DFT results

crystal & symmetry & case & theory & remark & surface energy [J m-2] \\
\hline
(100) VMgLiO$_4$ surface & No. 63 & - & r²SCAN & - & 0.89 \\
(310) Ni$_3$Th$_3$As$_4$ surface & No. 220 & spin polarization neglected & r²SCAN & may be polar & 1.49 \\
(102) Zn$_6$GeSi$_2$Se$_{12}$ surface & No. 121 & - & r²SCAN & perhaps lowered by a distortion & 0.39 \\
(111) AlTb$_3$ surface & No. 221 & - & r²SCAN & - & 1.06 \\
(110) SnGe$_2$Si surface & No. 122 & - & GGA-PBEsol & - & 1.00 \\
(011) BaLiN surface & No. 62 & - & r²SCAN & - & 0.40 \\
Dy₂RuSi₂ & C2/m & (201̄) facet & r²SCAN & - & 1.09 \\
Fe7Si4O16 & P21/c & (10-1) surface & r²SCAN & - & 0.77 \\